1. Nb3WSe2S6 (#44): r2SCAN+rVV10 total spin magnetic moment with spin-orbit coupling 1.86 μB per formula unit
2. Fr2NaMgF6 (Fm-3m): r2SCAN total spin magnetic moment with spin-orbit coupling 0.41 μB per formula unit